* Mo(acac)3* -> Mo(acac)2* + acac* on Mo(110), acac precoverage 1.1 per nm², 1.75 nm² cell, acac: acetylacetonate: harmonic transition-state theory on r2SCAN+rVV10//rev-vdW-DF2 (remark: the same calculation in rev-vdW-DF2 missed its lab check on clean surfaces' barriers; the layer rearranges into a higher form than its reference, and a lower one may exist; the barrier may be far too high, as the path may not begin at the reactant's lowest pose; close to its periodic image, so may depend on the cell's size; the search may have missed a lower arrangement of the layer; no saddle, and the path may rise further; may be too fast, as any rise to the separated fragments isn't counted) log10 of the forward rate coefficient in s⁻¹ at 200 °C 7.3, log10 of the forward rate coefficient in s⁻¹ at 300 °C 8.3, log10 of the forward rate coefficient in s⁻¹ at 400 °C 9.1
* CH3CH2CH2CH2* → CH3CH2CH2CH* + H* on Ir(100): harmonic transition-state theory on rev-vdW-DF2 (remark: this method missed its lab check on barriers) log10 of the forward rate coefficient in s⁻¹ at 200 °C 11.9, log10 of the forward rate coefficient in s⁻¹ at 300 °C 12.2, log10 of the forward rate coefficient in s⁻¹ at 400 °C 12.3, log10(k_rev/s⁻¹) at 300 °C, per site at unit coverages 7.7
* reaction HfCpCl2* → HfCpCl* + Cl* on Hf/N-terminated HfN(100): harmonic transition-state theory on rev-vdW-DF2 (remark: this method missed its lab check on barriers) log10 of the forward rate coefficient in s⁻¹ at 200 °C 7.2, log10 of the forward rate coefficient in s⁻¹ at 300 °C 8.1, log10 of the forward rate coefficient in s⁻¹ at 400 °C 8.7, log10(k_rev/s⁻¹) at 300 °C, per site at unit coverages 8.3
* CH3OH* → CH2OH* + H* on Rh(211) at a MeCp precoverage of 1.7 nm⁻², lateral cell area: 1.78 nm²: harmonic transition-state theory on optB88-vdW//rev-vdW-DF2 (remark: the same calculation in rev-vdW-DF2 missed its lab check on clean surfaces' barriers; the layer has a lower arrangement that the search missed) log10 of the forward rate coefficient in s⁻¹ at 200 °C 6.2, log10 of the forward rate coefficient in s⁻¹ at 300 °C 7.2, log10 of the forward rate coefficient in s⁻¹ at 400 °C 7.9, log10(k_rev/s⁻¹) at 300 °C, per site at unit coverages 4.6
* Ti(CH2)(CH3)(ads) → Ti(CH3)(ads) + CH2(ads) on mixed-terminated (Si/Ti) Ti5Si3(0001): harmonic transition-state theory on RPBE//rev-vdW-DF2 (remark: the program warned about an electronic state) log10 of the forward rate coefficient in s⁻¹ at 200 °C 11.7, log10 of the forward rate coefficient in s⁻¹ at 300 °C 11.9, log10 of the forward rate coefficient in s⁻¹ at 400 °C 12.0, log10(k_rev/s⁻¹) at 300 °C, per site at unit coverages 9.8
* reaction Al(N(CH3)2)(MeCp)* → Al(N(CH3)2)* + (MeCp)* on Al-terminated D023-ZrAl3(110): harmonic transition-state theory on RPBE//rev-vdW-DF2 log10 of the forward rate coefficient in s⁻¹ at 200 °C 6.9, log10 of the forward rate coefficient in s⁻¹ at 300 °C 7.9, log10 of the forward rate coefficient in s⁻¹ at 400 °C 8.6, log10(k_rev/s⁻¹) at 300 °C, per site at unit coverages 10.1
* the reaction cyclo[C(CH(CH3)2)CHCHC(CH3)(O)CHCH]* + O* → cyclo[C(C(CH3)2)CHCHC(CH3)(O)CHCH]* + OH* on Ru(10-11): harmonic transition-state theory on r2SCAN+rVV10//rev-vdW-DF2 (remark: the same calculation in rev-vdW-DF2 missed its lab check on barriers; a lower path, on which other bonds change too, may exist; only an estimate, as no saddle converged) log10 of the forward reaction rate per site in s⁻¹ at unit coverages and 200 °C -1.9, log10 of the forward reaction rate per site in s⁻¹ at unit coverages and 300 °C 0.7, log10 of the forward reaction rate per site in s⁻¹ at unit coverages and 400 °C 2.5, log10(k_rev/s⁻¹) at 300 °C, per site at unit coverages 0.7
* the reaction CH3CHCHC* → CH3CCHC* + H* on Al/Ru-terminated RuAl(110): harmonic transition-state theory on RPBE//rev-vdW-DF2 log10 of the forward rate coefficient in s⁻¹ at 200 °C 5.4, log10 of the forward rate coefficient in s⁻¹ at 300 °C 6.6, log10 of the forward rate coefficient in s⁻¹ at 400 °C 7.4, log10(k_rev/s⁻¹) at 300 °C, per site at unit coverages 7.6
* decomposition of surface-bound SiH2Cl2 to surface-bound SiHCl2 and H on Si-terminated CoSi2(111) bearing an EtCp precoverage of 3.4 per nm², lateral cell area: 1.49 nm²: harmonic transition-state theory on RPBE//rev-vdW-DF2 (remark: the layer has a lower arrangement that the search missed; the barrier may be too high, as the path starts above the reactants' lowest state; DFT didn't follow the whole path; the reactant is unbound in this method, so this means little) log10 of the forward rate coefficient in s⁻¹ at 200 °C 2.8, log10 of the forward rate coefficient in s⁻¹ at 300 °C 4.3, log10 of the forward rate coefficient in s⁻¹ at 400 °C 5.3
* reaction Al(iPr-amd)I* → Al(iPr-amd)* + I* on Al-terminated Ni2Al3(10-11), iPr-amd: N,N'-diisopropylacetamidinate: harmonic transition-state theory on optB88-vdW//rev-vdW-DF2 (remark: the same calculation in rev-vdW-DF2 missed its lab check on barriers) log10 of the forward rate coefficient in s⁻¹ at 200 °C 9.7, log10 of the forward rate coefficient in s⁻¹ at 300 °C 10.8, log10 of the forward rate coefficient in s⁻¹ at 400 °C 11.5, log10(k_rev/s⁻¹) at 300 °C, per site at unit coverages 10.2
* adsorbed Si2H6 → adsorbed SiH3SiH2 + adsorbed H on Co/Si-terminated CoSi(100) bearing 0.6 iPr-dad ligands per nm², 1.56 nm² cell, iPr-dad: 1,4-diisopropyl-1,4-diazabutadiene: harmonic transition-state theory on rev-vdW-DF2 (remark: this method missed its lab check on clean surfaces' barriers; it may split as it lands) log10 of the forward rate coefficient in s⁻¹ at 200 °C 10.4, log10 of the forward rate coefficient in s⁻¹ at 300 °C 10.8, log10 of the forward rate coefficient in s⁻¹ at 400 °C 11.1
* reaction AlH3(N(CH3)3)* → AlH2(N(CH3)3)* + H* on Al-terminated θ-CuAl2(001) precovered with 2.2 hfac per nm², 1.83 nm² cell, hfac: hexafluoroacetylacetonate: harmonic transition-state theory on RPBE//rev-vdW-DF2 (remark: the surface itself rearranges; the layer rearranges into a lower form than its reference; the layer has a lower arrangement that the search missed; counts from the reactant's rearranged layer; the top may be too high, as its layer is in a higher form than the reactant's; the search may have missed a lower arrangement of the layer; may be too fast, as any rise to the separated fragments isn't counted) log10 of the forward rate coefficient in s⁻¹ at 200 °C 10.3, log10 of the forward rate coefficient in s⁻¹ at 300 °C 11.0, log10 of the forward rate coefficient in s⁻¹ at 400 °C 11.6
* the reaction CN* → C* + N* on Ni/Si-terminated NiSi(111): harmonic transition-state theory on RPBE//rev-vdW-DF2 log10 of the forward rate coefficient in s⁻¹ at 200 °C -2.6, log10 of the forward rate coefficient in s⁻¹ at 300 °C 0.2, log10 of the forward rate coefficient in s⁻¹ at 400 °C 2.1
* reaction Pt(CH3)3(Cp)* + H* → Pt(CH3)2(Cp)* + CH4* on Pt(111): harmonic transition-state theory on rev-vdW-DF2 (remark: this method missed its lab check on barriers) log10 of the forward reaction rate per site in s⁻¹ at unit coverages and 200 °C -1.3, log10 of the forward reaction rate per site in s⁻¹ at unit coverages and 300 °C 1.2, log10 of the forward reaction rate per site in s⁻¹ at unit coverages and 400 °C 3.0
* the reaction SiH2I2* → SiH2I* + I* on Si-terminated Mo3Si(110) precovered with 8.9 Cl per nm², 1.35 nm² cell: harmonic transition-state theory on rev-vdW-DF2 (remark: this method missed its lab check on clean surfaces' barriers; it may split as it lands; the layer rearranges into a higher form than its reference, and a lower one may exist) log10 of the forward rate coefficient in s⁻¹ at 200 °C -19.1, log10 of the forward rate coefficient in s⁻¹ at 300 °C -13.7, log10 of the forward rate coefficient in s⁻¹ at 400 °C -9.9
* step NiHCl* + H* → NiCl* + H2* on NiAl(100) with Al termination: harmonic transition-state theory on rev-vdW-DF2 (remark: this method missed its lab check on barriers; no saddle was found on the path) log10 of the forward reaction rate per site in s⁻¹ at unit coverages and 200 °C 3.1, log10 of the forward reaction rate per site in s⁻¹ at unit coverages and 300 °C 5.6, log10 of the forward reaction rate per site in s⁻¹ at unit coverages and 400 °C 7.3, log10(k_rev/s⁻¹) at 300 °C, per site at unit coverages 12.2
* fragmentation of adsorbed SiH2I2 into adsorbed SiHI2 and one hydrogen adatom on the Si-terminated (111) face of C54 TiSi2 precovered with fluorine at an areal density of 15.4 atoms/nm², lateral cell area: 1.36 nm²: harmonic transition-state theory on optB88-vdW//rev-vdW-DF2 (remark: the same calculation in rev-vdW-DF2 missed its lab check on clean surfaces' barriers; the surface itself rearranges; the layer rearranges into a lower form than its reference; the layer has a lower arrangement that the search missed; counts from the reactant's rearranged layer; the top may be too high, as its layer is in a higher form than the reactant's; may include a further rebuilding of the surface) log10 of the forward rate coefficient in s⁻¹ at 200 °C -0.3, log10 of the forward rate coefficient in s⁻¹ at 300 °C 2.0, log10 of the forward rate coefficient in s⁻¹ at 400 °C 3.6
* MoO2Br2* → MoOBr2* + O* on the Mo/Si-terminated (110) surface of tetragonal MoSi2: harmonic transition-state theory on optB88-vdW//rev-vdW-DF2 (remark: the same calculation in rev-vdW-DF2 missed its lab check on barriers; it probably has a faster way to split; no saddle, as the path falls straight to the products) log10 of the forward rate coefficient in s⁻¹ at 200 °C 10.5, log10 of the forward rate coefficient in s⁻¹ at 300 °C 10.9, log10 of the forward rate coefficient in s⁻¹ at 400 °C 11.2, log10(k_rev/s⁻¹) at 300 °C, per site at unit coverages 7.7, log10 of the reactive sticking coefficient at 300 °C 0.0
* elementary step cyclo[CH(CH3)CH2CH2CH2CH2]* → cyclo[C(CH3)CH2CH2CH2CH2]* + H* on ZrSi2(021) with Si termination (lattice setting c < a < b): harmonic transition-state theory on rev-vdW-DF2 (remark: this method missed its lab check on barriers) log10 of the forward rate coefficient in s⁻¹ at 200 °C 3.0, log10 of the forward rate coefficient in s⁻¹ at 300 °C 4.7, log10 of the forward rate coefficient in s⁻¹ at 400 °C 6.0, log10(k_rev/s⁻¹) at 300 °C, per site at unit coverages 0.7, log10 of the reactive sticking coefficient at 300 °C -7.6
* reaction Rh(CH2CHCH2)(CO)2* → Rh(CH2CCH2)(CO)2* + H* on Si-terminated MnP-type RhSi(011) (axes b < a < c) precovered with 3.8 CH2CHCH2 per nm², lateral cell area: 1.58 nm²: harmonic transition-state theory on optB88-vdW//rev-vdW-DF2 (remark: the same calculation in rev-vdW-DF2 missed its lab check on clean surfaces' barriers; the layer has a lower arrangement that the search missed; the surface itself rearranges; the barrier may be too low, as DFT didn't follow the whole path; may be too fast, as any rise to the separated fragments isn't counted) log10 of the forward rate coefficient in s⁻¹ at 200 °C -0.6, log10 of the forward rate coefficient in s⁻¹ at 300 °C 1.9, log10 of the forward rate coefficient in s⁻¹ at 400 °C 3.7
* the reaction H2O* → OH* + H* on Ru/Si-terminated CsCl-type RuSi(110) precovered with 13.4 O per nm², 0.97 nm² cell: harmonic transition-state theory on rev-vdW-DF2 (remark: this method missed its lab check on clean surfaces' barriers; the surface itself rearranges; the layer has a lower arrangement that the search missed; the layer rearranges into a higher form than its reference, and a lower one may exist; may include a further rebuilding of the surface) log10 of the forward rate coefficient in s⁻¹ at 200 °C 2.3, log10 of the forward rate coefficient in s⁻¹ at 300 °C 4.2, log10 of the forward rate coefficient in s⁻¹ at 400 °C 5.4